Within r2SCAN meta-GGA, AgAu2In(100) surface in I-4m2 (4.1 Å film) is found to have a surface energy of 0.82 J/m².
Al2MgZn2(100) surface in I4/mmm (11.6 Å film) was studied in optB86b-vdW (remark: doubtful: it includes the strain energy of another functional's geometry), where its surface energy equals 1.15 J/m².
The (001) surface of Lu2Pt in Pnma (12.7 Å film) was studied in PET-OMat-S (machine-learned potential), where its surface energy equals 0.86 J/m².
Within HSE06 hybrid DFT, the (11-20) surface of TiTa2WN4 in P3m1 (7.2 Å film) (remark: doubtful: it includes the strain energy of another functional's geometry) is found to have a surface energy of 3.15 J/m².
InPtSr(10-10) surface in P-62m (6.6 Å film) was studied in SOGGA (remark: doubtful: it includes the strain energy of another functional's geometry), where its surface energy equals 0.89 J/m².
Within r2SCAN meta-GGA, NiPd5(10-10) surface in R32 (5.4 Å film) is found to have a surface energy of 1.75 J/m².
Within HISS, the (100) surface of Cs3AgF4 in Immm (8.1 Å film) (remark: doubtful: it includes the strain energy of another functional's geometry) is found to have a surface energy of 0.20 J/m².
The (110) surface of Pd2InGa in P4/mmm (8.7 Å film) was studied in r2SCAN meta-GGA, where its surface energy equals 0.90 J/m².
AlF6NaTl2(110) surface in Fm-3m (11.7 Å film) was studied in PET-MAD-S 1.6 (machine-learned potential), where its surface energy equals 0.43 J/m².
Al2Ni3Zn(110) surface in P4/mmm (6.1 Å film) was studied in r2SCAN meta-GGA, where its surface energy equals 1.73 J/m².
ScZn3Zr2(110) surface in P4/mmm (9.3 Å film) was studied in vdW-DF (remark: doubtful: it includes the strain energy of another functional's geometry), where its surface energy equals 1.64 J/m².
Within r2SCAN meta-GGA, AsNaSr(110) surface in F-43m (15.1 Å film) is found to have a surface energy of 0.58 J/m².
Within PET-OMat-S (machine-learned potential), B2Fe2N3Y3(100) surface in I4/mmm (3.4 Å film) is found to have a surface energy of 1.76 J/m².
Within DFT (PBEsol), the (101) surface of AgAlSe2 in P42/m (4.3 Å film) is found to have a surface energy of 0.39 J/m².
Within WC, Fe4Mn(0001) surface in R-3m (12.1 Å film) (remark: doubtful: it includes the strain energy of another functional's geometry) is found to have a surface energy of 3.44 J/m².
The (110) surface of TiV2Ru in F-43m (10.6 Å film) was studied in HSE06 hybrid DFT (remark: doubtful: it includes the strain energy of another functional's geometry), where its surface energy equals 2.61 J/m².